Simulation summary

According to PET-OMat-S (machine-learned potential), the (110) facet of intermetallic V4CrCo (space group P4/mmm) (8.2 Å thick film) has a surface energy per unit area of 2.65 J/m2.
At the DFT-r2SCAN level, the (010) surface of Y2Hf2N3 (space group C2/m) (8.4 Å film) shows a work function of 2.99 eV.
At the r2SCAN+D3(BJ) level, a substitutional Br impurity at the S site (site 3 of 4) in HfZrS2Se2 (space group P3m1) (1/12 substitution) shows a lattice parameter along the a axis of 3.708 Å, a lattice parameter c of 24.29 Å, an average distance from the dopant site to its 3 nearest neighbors of 2.839 Å and a change in cell volume per atom of 0.678 %.
According to DFT-HSE06, a substitutional P impurity at the S site (site 1 of 3) in WSn3S5Se3 (space group Cm) (1/10 substitution) (remark: doubtful: the cell isn't fully relaxed) has an electronic DOS in a window of about ±0.4 eV centered on the Fermi energy of 0.189 states/eV per atom.
At the DFT-r2SCAN level, the (110) facet of intermetallic Pt3Ag5 (space group P4/mmm) (4.0 Å thick film) shows a surface energy per unit area of 1.43 J/m2.
At the WC level, Po3Se (space group Im-3m) shows an electronic DOS in a window of about ±0.4 eV centered on the Fermi energy of 0.630 states/eV per atom, a maximum zone-centre vibrational frequency of the computational cell of 119.7 1/cm, a ν (Hill average) of 0.416, a vL (polycrystal) of 2.813 km/s, a polycrystalline transverse sound velocity of 1.068 km/s and a θD from the mean sound velocity of 112.3 K.
At the DFT-PBEsol level, the (110) facet of barium zinc germanide Ba3Zn4Ge2 (space group C2/m) (4.1 Å thick film) shows a surface energy per unit area of 0.61 J/m2.
At the DFT-PBEsol level, the (10-10) facet of intermetallic Y3PtGa3Sn2 (space group P-62m) (12.5 Å thick film) shows a work function of 3.46 eV.
At the WC level, the (110) facet of silver manganese chromium sulfide Ag2MnCr2S6 (space group C2/m) (10.1 Å thick film) shows a theoretical band-gap energy of 0.23 eV.
At the DFT-HSE06 level, the (010) facet of palladium boride Pd2B (space group Pnnm) (7.6 Å thick film) shows a theoretical band-gap energy of 0.00 eV.
At the DFT (LDA) level, the (110) facet of yttrium scandium indium nitride YScIn2N4 (space group P4mm) (7.0 Å thick film) shows a theoretical band-gap energy of 0.68 eV.
At the optB88-vdW level, the (110) facet of intermetallic Ta8Co (space group I4/mmm) (20.3 Å thick film) shows a work function of 4.51 eV.
According to HISS, the (001) facet of barium titanium sulfide BaTiS4 (space group C2/c) (13.9 Å thick film) has a theoretical band-gap energy of 2.69 eV.
At the r2SCAN+rVV10 level, Na2AgBi3ZrS8 (space group C2/m) (remark: doubtful: it includes the strain energy of another functional's geometry) shows an energy relative to the composition-weighted average of Ag3Bi3ZrS8 and Na3Bi3ZrS8 in their R-3m forms of 4.312 meV per atom.
According to DFT-HSE06, a substitutional Cd impurity at the In site (site 1 of 2) in indium gallium aluminum antimonide In4GaAl3Sb8 (space group R3m) (1/8 substitution) has a theoretical largest energy gap near the Fermi level of 0.489 eV and a theoretical gap between the highest occupied and lowest unoccupied levels of 0.000 eV.
At the DFT-r2SCAN level, the (110) facet of nickel vanadium oxide NiVO4 (space group C2/c) (9.0 Å thick film) shows an electron affinity of 7.25 eV.
At the DFT (LDA) level, the (110) surface of CoCuAl2 (space group Fm-3m) (6.1 Å film) shows a work function of 4.83 eV.
At the r2SCAN+D3(BJ) level, As substituting for Te (next to 2 Ga and 1 In) in In4Ga2Te3Se3 (space group Cm) (1 in 9) shows a substitution energy of 1.04 eV.
At the r2SCAN+rVV10 level, ordered PbSe0.375Te0.625 (space group P-4m2) shows a theoretical largest energy gap near the Fermi level of 0.556 eV and a theoretical gap between the highest occupied and lowest unoccupied levels of 0.556 eV.
At the SOGGA level, a substitutional Ga impurity at the Zn site in intermetallic MgAgZn2 (space group I4/mmm) (1/16 substitution) (remark: doubtful: it includes the strain energy of another functional's geometry) shows a substitution energy of 0.02 eV.
According to AM05, a neutral missing As atom (next to 4 Ga) in InGa3P2As2 (space group Pmm2) (32 atoms per supercell, pure elements as reference) (remark: doubtful: it includes the strain energy of another functional's geometry) has a formation energy E_f of 3.25 eV.
According to r2SCAN+rVV10, a substitutional Lu impurity at the Y site (next to 2 Sb, 1 Sn and 3 Te) in Y8SnSb3Te4 (space group R-3m) (6.25% Lu substitution) has an electronic DOS in a window of about ±0.4 eV centered on the Fermi energy of 0.321 states/eV per atom.
At the HSE06+D3(BJ) level, the tantalum tin platinum selenide TaSn2Pt2Se10 (space group P-3m1) shows an electronic DOS in a window of about ±0.4 eV centered on the Fermi energy of 0.149 states/eV per atom.
According to optB86b-vdW, intermetallic ScPtGa (space group P-62m) (remark: doubtful: it includes the strain energy of another functional's geometry) has a formation energy per atom of -1.08 eV/atom.
At the DFT (LDA) level, a neutral Zr-on-Bi antisite in intermetallic Zr6FeBi2 (space group P31m) (27 atoms per supercell, pure elements as reference) (remark: doubtful: it includes the strain energy of another functional's geometry) shows a formation energy E_f of 2.00 eV.
At the DFT-r2SCAN level, a (110) film of Ir4Zn5 (about 11 Å thick ({100} on the underlying cubic axes), with Cd for the outermost Zn) shows a work function of 4.81 eV.
According to DFT-PBEsol, the (11-20) facet of Mn6CN2 (space group P-31m) (4.7 Å thick film) has an electronic DOS in a window of about ±0.2 eV centered on the Fermi energy of 0.763 states/eV per atom, a spin polarization ratio near the Fermi energy of 1.49 % and a maximum local spin moment of 2.927 μ_B.
At the DFT-HSE06 level, the palladium copper silver antimonide Pd6Cu3AgSb2 (space group Cm) shows a cell volume per atom of 15.4 Å^3/atom.
At the PBEsol+U level, S substituting for O (site 3 of 3) in LaFe3B4O12 (space group R32) (4.17% S) (remark: not the ground state) shows a net spin magnetization integrated over the cell of 30 μ_B and a maximum local spin moment of 4.326 μ_B.
At the DFT-PBEsol level, NaCuCd4In2S8 (space group Amm2) shows a cell volume per atom of 24.1 Å^3/atom.
According to DFT-HSE06, the neutral C interstitial in intermetallic Pd4Bi3 (space group I4/mmm) (35-atom host supercell) has an electronic DOS in a window of about ±0.4 eV centered on the Fermi energy of 0.335 states/eV per atom.
According to vdW-DF-cx, the (010) facet of gallium aluminum phosphide Ga2AlP3 (space group Cc) (11.6 Å thick film) has a theoretical band-gap energy of 1.17 eV.